Compound; Symmetry; Theory; Result
Ni2SbTe; P-6m2; r²SCAN; "electrons per atom (filled shells, Te 5s) 1.8; band centre from the Fermi level (filled shells, Te 5s) -12.47 eV; electrons per atom (filled shells, Te 5p) 4.3; band centre from the Fermi level (filled shells, Te 5p) -4.57 eV"
La3Ir2In4; P-6; r²SCAN; "interband ε2 (0.5 eV) 70; interband ε2 (0.75 eV) 42; interband ε2 (1 eV) 24; interband ε2 (1.25 eV) 22; interband ε2 (1.5 eV) 19; interband ε2 (2 eV) 24"
cesium tetrabromozincate; P21/m; r2SCAN + spin-orbit coupling; "valence spin splitting 0.00 meV; valence spin splitting coefficient α 0.00 eV Å; conduction spin splitting 0.00 meV; conduction spin splitting coefficient α 0.00 eV Å"
HfGe2O6; C2/c; r²SCAN; "quadrupole coupling size (Ge) 24.2 MHz; highest NQR line (Ge) 3.99 MHz"
Sr2TaN3; C2/c; GW (G0W0 from r2SCAN); computed band gap 3.80 eV
BiMn2ScO6; R3; r2SCAN+U shifted to the HSE06 gap; "refractive index at 589 nm (across c) 2.72; refractive index at 589 nm (along c) 3.74"
KNaS2O7; P-1; r²SCAN; "elastic constant (C11) 64.6 GPa; elastic constant (C12) 17.9 GPa; elastic constant (C13) 12.2 GPa; elastic constant (C22) 52.4 GPa; elastic constant (C23) 12.7 GPa; elastic constant (C33) 48.3 GPa"
CaAg9Bi2; R-3m; r²SCAN; "field gradient Vzz (Ca) 0.59 ×10²¹ V/m²; field gradient's asymmetry (Ca) 0.00; quadrupole coupling size (Ca) 0.585 MHz; highest NQR line (Ca) 0.125 MHz; field gradient Vzz (Bi) -16.2 ×10²¹ V/m²; field gradient's asymmetry (Bi) 0.00"